Computed values

## Ga9Al7O24 (No. 1)
r²SCAN results
formation energy from the elements: -2.6 eV/atom

## layer of wurtzite-phase AlGaN2 10 micrometres thick containing 2 × 10¹⁵ dopants per cubic centimetre
Golden-rule ionisation rates on PBE orbitals with energies corrected to HSE06 results
hole ionisation threshold energy: 5.57 eV

## YScAu2 (Fm-3m), (111) surface
r2SCAN+rVV10 results
E_surf: 1.4 J m-2

## MgSnI4 (No. 12)
r2SCAN+rVV10 results
density: 4.78 g/cm³
formation energy with respect to competing phases: 15 meV/atom
E_coh per atom: 2.71 eV/atom